Calculated properties

With RPBE at r2SCAN's lattice, we obtain for the Se_Si–O_i pair in diamond cubic Si [Fd-3m, No. 227] (charge 0, Cs symmetry, local vibrational mode: the 2nd highest of 2, mostly of atoms other than the defect's O) a harmonic mode frequency ω (64-site supercell, Brillouin zone sampled at one point) of 619 cm⁻¹.
Calculations on C on Si's site next to interstitial Na in alpha-quartz SiO2 [P3221] (charge +1, C1 symmetry, local vibrational mode: the 3rd highest of 5, in a phonon gap) with r²SCAN (remark: its lab check passed, but had no case like this) yield a vibrational frequency in the harmonic approximation of 954 cm⁻¹, a harmonic vibrational wavenumber after ¹²C → ¹³C isotopic substitution of the defect's C of 941 cm⁻¹ and a harmonic frequency ω with an O atom 1.36 Å away from the defect's C labeled as ¹⁸O instead of ¹⁶O of 943 cm⁻¹.
Calculations on the band of the skeletal bend at C bonded to C and three F (mixed with the skeletal bend at Hf bonded to seven O; skeletal bend at C bonded to C and two O; the 4th highest in wavenumber of 4 such; one mode per cell) at the reacting site after the step OH* + CF3COOH → O2CCF3* + H2O on hydroxylated (-111) surface of monoclinic HfO2 with 2.3 terminal OH/nm² and 2.3 bridging OH/nm² (cell area 1.3 nm²) with GGA-PBEsol (remark: such values missed their lab check in r2SCAN+rVV10; the product may have lower forms) yield a vibrational frequency in the harmonic approximation of 317 cm⁻¹.
With HSE06 at r2SCAN's lattice, we obtain for Mg on Si's site next to Mg on Si's site in β-Si3N4 [P63/m] (charge -2, C1 symmetry, local vibrational mode: the 2nd highest of 2 found about its light atoms, mostly of atoms other than the defect's Mg) (remark: the defect has a further local mode, which wasn't calculated; further local modes may be missing) a vibrational frequency in the harmonic approximation of 1201 cm⁻¹.
With r2SCAN+rVV10, we obtain for the band of the bend of OH bonded to two Al (the 4th highest in wavenumber of 4 such; 4 modes per cell) at the reacting site before the step O-H* + O-MoF5* → (O)2MoF4* + HF (earlier: MoF6 binds at O-H and loses F as HF) on hydroxylated α-Al2O3(0001), with 15.3 bridging OH per nm² (1.4 nm² cell) (remark: such values missed their lab check in r2SCAN+rVV10; less sure, as it couples to atoms that were held) an intensity-weighted average harmonic wavenumber of 678 cm⁻¹.